| Crystal | Space group | System | Functional | Remark | Result |
|---|---|---|---|---|---|
| Pd2Si | P-62m | Zn on Pd's site, the lowest of the inequivalent sites | PBEsol on r2SCAN geometries | not checked against measurements | solution energy of Zn relative to bulk Zn and bulk Pd 0.80 eV |
| α-cristobalite SiO$_{2}$(101) surface with 4.9 single silanol groups per nm² | - | band of the O-H stretch of weakly hydrogen-bonded OH bonded to Si (one mode per cell) at the reacting site before the step O-MoCl4* + H2O → O-MoCl3(OH)* + HCl (earlier: MoCl5 binds at O-H and loses Cl as HCl), cell area 1.6 nm² | DFT (PBEsol) | such values missed their lab check in r2SCAN+rVV10 | harmonic vibrational frequency 3494 cm⁻¹ |
| BN | F-43m | interstitial Sn, in the lowest form on its migration path | HSE06 hybrid DFT | a rival form or path lies close; not checked against measurements | relaxation volume at charge +2, Fermi level at the top of the valence band 26.4 Å^3; ΔV$_{rel}$ (q = +2, E$_{F}$ = E$_{C}$) 27.5 Å^3 |
| monoclinic ZrO$_{2}$ | P2$_{1}$/c, #14 | Zr-site Sn (SnZr), charge -1, spin 1/2, about C1 symmetry, nucleus: O with 3 Zr at 2.13 to 2.23 Å and 1 Sn at 2.34 Å, 2.34 Å from the atom with the most spin | r2SCAN on HSE06 geometries | this charge is never the stable one | eQV_zz/h at the ¹⁷O nucleus -1.20 MHz; net spin within the atom's Voronoi cell 0.057 electrons |
| bond scission in Al(CH$_{3}$)$_{2}$Cl* forming Al(CH$_{3}$)$_{2}$* + Cl* on Al-terminated θ-CuAl$_{2}$(001) after preadsorption of 6.8 I atoms nm⁻² | - | surface cell area 1.46 nm² | harmonic transition-state theory on optB88-vdW//rev-vdW-DF2 | the same calculation in rev-vdW-DF2 missed its lab check on clean surfaces' barriers; the saddle has no imaginary mode on a rigid slab; the surface itself rearranges; may be too fast, as any rise to the separated fragments isn't counted | log10 of the rate constant of the forward reaction in s⁻¹ at 200 °C 3.9; log10 of the rate constant of the forward reaction in s⁻¹ at 300 °C 5.2; log10 of the rate constant of the forward reaction in s⁻¹ at 400 °C 6.1 |
| pristine C54 TiSi$_{2}$(001) | - | surface Ti atom (bonded to 8 Si, and to O and C of the adsorbate; level with the adsorbate-free surface's top heavy atom) beside intact adsorbed Mo(CO)6, adsorbate coverage of 0.64 per nm² | r2SCAN on r2SCAN+rVV10 geometries | the thin slab distorts; the surface is metastable, as it has a lower form; at best metastable, as a reacted form is lower | atoms-in-molecules (AIM) charge on Ti in the ground state 1.31 e; Q$_{Bader}$ of Ti (final state, incl. core-hole charge) 0.91 e |
| amorphous indium gallium oxide with an atomic In:Ga ratio of 1:5 | - | Ga atom (bonded to 4 O at 1.81 to 1.87 Å), no defects, quench #8 | HSE06 on r2SCAN geometries | such values missed their lab check; a learned potential made the glass | ⁷¹Ga C_Q 15.7 MHz |
| cubic GaAs | - | S–vacancy defect pair (SAs–VAs), spin state with total moment 0 μB for defect charge 0 and 1 μB for defect charge -1 | DD-r2SCAN | the same atoms are lower as another defect; it has rearranged away from the named sites; such values missed their lab check | vertical photoionisation energy for electron release from charge state -1 1.06 eV; vertical optical emission energy, defect to valence band, charge -1 before capture 0.29 eV |
| wurtzite BeO | P6$_{3}$mc, #186 | Be-site Nb (NbBe) | DD-RSH-CAM | - | maximum stable charge state, q$_{max}$ 3 e |
| BH$_{3}$* → BH$_{2}$* + H* on Mo(110) already carrying 10.7 × 10¹⁴ O adatoms/cm² | - | surface cell area 1.12 nm² | RPBE//rev-vdW-DF2 | the layer has a lower arrangement that the search missed; the layer rearranges into a higher form than its reference, and a lower one may exist; any barrier to entering the layer is left out | saddle-point energy with respect to the gaseous reactant -1.48 eV |
| hydroxylated (111) face of MgO with fluorine in place of 13.1 of the original 13.1 bridge-bonded OH groups per square nanometer | - | reaction OH(surface) + 1/2 F2(g) → F(surface) + 1/2 O2(g) + 1/2 H2(g), 0.92 nm² surface cell | RPBE//r2SCAN+rVV10 | not checked against measurements | mean reaction energy between zero coverage and this coverage -1.11 eV |
| interstitial Mg in a-C:H (36 at.% H) | - | averaged over the lowest-energy site in each cell | HSE06 on r2SCAN geometries | not checked against measurements; the glass is a bond-switching model; charge or spin leaves the guest in some cells | double donor level (+/2+) above E$_{v}$ 0.01 eV; donor level (0/+) above E$_{v}$ 1.08 eV |
| the gas-phase ion-pair formation e⁻ + CF3CHFCF3 → CF3CHCF3⁺ (rearranged) + F⁻ + e⁻ | - | parent molecule: 1,1,1,2,3,3,3-heptafluoropropane | CCSD(T)//ωB97X-D3(BJ) | not checked against measurements | reaction threshold energy from thermochemistry at 0 K 10.71 eV |
| baddeleyite-type HfO$_{2}$ | - | Sr–Zr defect pair (SrHf–ZrHf), charge -2, atom: O with 1 Zr at 1.94 Å, 1 Hf at 2.04 Å and 1 Sr at 2.29 Å, 1.9 Å from the defect | r2SCAN meta-GGA | - | QTAIM atomic charge of O in the ground state -1.28 e; change in O Bader charge relative to the perfect crystal 0.01 e |
| ZrN | Fm$\bar{3}$m, #225 | vacancy-mediated migration of Ga, N-site substitutional–vacancy pair, vacancy also on the N site | r2SCAN meta-GGA | this method missed its lab check | activation energy of diffusion at a fixed vacancy concentration 3.15 eV |
| scission of surface-bound CHNH into surface-bound CH and NH on the Al/Ru termination of RuAl(110) | - | - | rev-vdW-DF2 | - | breaking C-N bond distance at the TS 1.85 angstrom; rigid-slab imaginary frequency at the first-order saddle point, given as a positive number 486 cm⁻¹; net Bader charge of the adsorbate at the transition state -1.42 e; ΔZPE‡ (forward) -0.08 eV |
| clean InP(110) surface | - | etch step *In + *PH2 + HBr(g) → *In-Br + PH3(g) (HBr turning PH2 into PH3; once the site has reacted with 2 HBr), 1.47 nm² surface cell | ωB97M-V//r2SCAN+rVV10 | not checked against measurements; a better way to the gas may need less; a lower path may exist; the reference surface relaxed to a lower form | largest cumulative energy rise from any state to a later one on the reaction and desorption pathway 1.22 eV |
| amorphous In-Ga-Zn oxide (In:Ga:Zn = 1:4:1) | - | O atom (bonded to 1 In and 2 Ga at 1.86 to 2.17 Å), defect-free, quenched sample 3 | HSE06 on r2SCAN geometries | such values missed their lab check; a learned potential made the glass; the sign means little, as η is near 1 | ¹⁷O QCC (C_Q) 2.62 MHz |
| suspended 6-cation-layer-thick TiO$_{2}$ membrane cut parallel to the (101) plane of anatase (I41/amd) | - | 2×1 cell, bare, Ta–N codoped (1 Ta for Ti, 1 N for O) per 39 Å² cell, dopants in the middle layers | PBEsol on r2SCAN+rVV10 geometries | not checked against measurements | solution energy (taking up monoclinic TaON and giving off rutile TiO2) 0.569 eV per Ta; magnitude of the change in the vacuum-level step ΔE$_{vac}$ due to doping 0.01 eV |
| hexagonal GaN | - | Al–Fe defect pair (AlGa–FeGa), charge 0, spin 5/2, about C1 symmetry, nucleus: Al with 4 N at 1.89 to 1.91 Å, part of the defect, 3.18 Å from the atom with the most spin | PBEsol on HSE06 geometries | the isotropic part lacks core polarization | ²⁷Al Fermi contact coupling A$_{iso}$ 3.45 MHz; axial part b of the aluminum-27 hyperfine interaction (A∥ = A$_{iso}$ + 2b) 0.66 MHz |
| amorphous In-Ga-Zn-O (In:Ga:Zn = 2:3:1) | - | Zn atom (bonded to 4 O; to 5 O without the defect; 2.26 Å from the defect) at an O vacancy with one H 6.0 Å away (charge -1; as H on metal; the missing O was bonded to 1 In and 2 Ga; the metals nearest to the vacant site are In at 2.0 Å, Zn at 2.3 Å, Ga at 2.5 Å, Ga at 3.0 Å and In at 3.1 Å) | LAK on r2SCAN geometries | such values missed their lab check; a learned potential made the glass; it may ionize in a larger cell; metals trap two of the electrons, and in HSE06 such forms are almost never as stable as charge +1 | ⁶⁷Zn quadrupole coupling constant (C_Q) 17.4 MHz |
| the aqueous equilibrium [FeCl3(H2O)3] ⇌ [FeCl3(OH)(H2O)]⁻ + H2O + H⁺ | - | - | r2SCAN-D4/SMD//B3LYP-D4 with 12 explicit outer waters | the same calculation in ωB97M-V/SMD missed its lab check; the method's mean absolute error on like measurements is 2.6 log units | acid dissociation constant (pKa) at 25 °C 4.5 |
| Si0.5Ge0.5(100)-(2×1), with one H on each dimer atom, then modified (added O: 1.6 per nm²) | - | recoil ejection of SiH from the surface, kick along the outward normal to the group SiH as a whole, which has 2 Si-Ge and 1 Si-O bonds to the surface and whose Si lies 1.36 Å below the highest atom, 1.22 nm² cell at 0 K | r2SCAN meta-GGA | Bader's method divides the host's own bonds unreliably | q(Si) of the kicked atom (Bader partitioning, before recoil) 1.71 e; average net atomic charge (Bader) per Ge atom bonded to it before the recoil is applied 0.00 e |
| F⁻ attack on BF$_{2}$–OSi(OH)$_{3}$ with B–O bond rupture in water (molecular model of borosilicate glass) | - | 3 extra explicit H2O, [etchant] = 1 M, associative pathway | LC-ωPBE-D3(BJ)/SMD//B3LYP-D4 | this method missed its lab check; the vibrations don't confirm a saddle | Gibbs energy of the second transition state relative to the separated reactants (B-F forms, B-O breaks and H transfer, 25 °C) 24.2 kJ/mol |
| intermediate in the aqueous cleavage of the Si-O bond of Si(OH)2-O in the ring Si(OH)2O(SiH2O)2 (a cluster model of strained SiO2) by H2F3⁻ | - | 3 further explicit waters, etchant at 1 mol/L, associative path; at this point: adduct | B3LYP-D4/C-PCM | - | Si–O_LG distance (LG: leaving group) 1.689 angstrom; interatomic distance between Si and F in the new bond 1.737 angstrom; angle of the new bond relative to the bond to the leaving group 88 ° |
| Ta$_{2}$N | P$\bar{3}$m1, #164 | ruthenium atoms randomly occupying tantalum lattice sites, 18% of Ta sites, equivalent to 12.1 per 100 total lattice sites | r2SCAN on PBEsol geometries | - | g(E$_{F}$), electronic density of states per atom at the Fermi level 0.41 states/(eV atom) |
| reaction Al(C2H5)2(EtCp)* → Al(C2H5)2* + (EtCp)* on Al-terminated NiAl(100) | - | - | rev-vdW-DF2 | - | breaking Al-C bond distance at the TS 2.47 angstrom; rigid-slab imaginary frequency at the first-order saddle point, given as a positive number 310 cm⁻¹; net Bader charge of the adsorbate at the transition state -2.88 e; ΔZPE‡ (forward) -0.02 eV |
| Si | Fd-3m | interstitial Li at the 30° Shockley partial, Burgers vector 1/6⟨112⟩, line along ⟨110⟩, glide plane (111), core structure: glide set, with its core atoms paired along the line, one defect per 15.4 Å of line | r2SCAN meta-GGA | - | distance between lithium and its closest atom in the bulk, charge +1 2.44 angstrom; net charge on the lithium atom from Löwdin population analysis, for the bulk defect with total charge +1 0.75 e |
| 4H-SiC with SiO$_{2}$ films on its polar faces | - | C atom (bonded to 3 Si at 1.86 to 1.95 Å and 1 P at 1.89 Å; bonded to the added P; 1.4 Å into the 4H-SiC from the interface at the Si face (0001) of 4H-SiC) at a Si dangling bond (backed by three C) with P in place of the Si (charge 0; 0.6 Å into the 4H-SiC from the interface at the Si face (0001) of 4H-SiC) in a stack | r2SCAN ΔSCF on HSE06 geometries | atoms' shifts narrowly missed their lab check; one small model of the interface | C 1s CLS vs. the same atom with the defect absent 0.41 eV |
| SiHMe3 adsorbed on fluorinated bixbyite In2O3(111), with 3.4 bridging F per nm² | - | coverage 0.56 per nm², intact | ωB97M-V//r2SCAN+rVV10 | not checked against measurements; at best metastable, as a reacted form is lower in r2SCAN+rVV10 | E$_{ad}$ (negative values indicate attraction to the surface) -0.85 eV |
| 4H-SiC(0001) with 1 ML of OH atop the surface Si atoms | - | band of the Si-O stretch of OH bonded to Mo and Si (2 modes per cell) at the reacting site after the step O-H* + MoO2Cl2 → O-MoO2Cl* + HCl, cell area 1.0 nm² | r2SCAN+rVV10 | an idealized termination; the product may have lower forms | mean harmonic wavenumber weighted by IR intensity 794 cm⁻¹ |
| polar orthorhombic (Pca21) Hf0.75Zr0.25O2 with Sc on 12.5% of the cation sites and compensating vacancies on 3.12% of the O sites | - | stress-free, one quasi-random Hf21Zr7Sc4O62 cell | HSE06 hybrid DFT | not checked against measurements | Hill average of the bulk modulus, K$_{H}$ 203 GPa; shear modulus (Voigt–Reuss–Hill average) 92 GPa |